Calculated properties

Crystal  Space group  Method  Remark  Result
BBa$_2$SbSe$_5$  P2$_1$/m  r2SCAN+rVV10  -  calculated band-gap energy 1.2 eV
CNORe  P31m  r²SCAN  -  total magnetic moment per atom 0.0 μ_B/atom
Ho2V2O7  Fd-3m  r2SCAN+U  4f moments left out  total magnetic moment per atom 0.2 μ_B/atom
OsRe$_3$ScSi$_2$  P2/m  r²SCAN  -  V/N 15 Å³ per atom
F$_4$O$_2$S$_2$  Cmm2  r2SCAN+D4  -  V/N 16 Å³ per atom
CrPPd  Pnma  r²SCAN  -  ΔH$_f$ -0.5 eV/atom
NaAgF3  Cc  r²SCAN  -  mass density 4.33 g/cm3; cohesive energy of the solid 3.29 eV/atom
ThRu4P12  Im-3  r²SCAN  -  mass density 6.36 g/cm3; ΔE vs. competing phases -16 meV per atom; cohesive energy of the solid 5.00 eV/atom